crystal & system & theory & remark & distance from the attacked Ge to the leaving Ge [Å] & distance from the attacked Ge to the molecule's attacking H [Å] & distance from the molecule's attacking H to the transferred H [Å] & distance from the leaving Ge to the transferred H [Å] \\
\hline
vitreous GeSe & reaction Ge-Ge + H2 → Ge-H + H-Ge of one molecule with one Ge-Ge bond, at one 2.7 Å bond picked for a low transition state, with the attacked Ge bonded to 3 Se and 1 Ge, and the leaving Ge to 2 Se and 2 Ge at angles of 101°, 113° and 127° to the bond, with the molecule beside it, before it reacts & r2SCAN+rVV10 & a learned potential made the glass; other bonds change too & 2.73 & 2.83 & 0.76 & 2.84 \\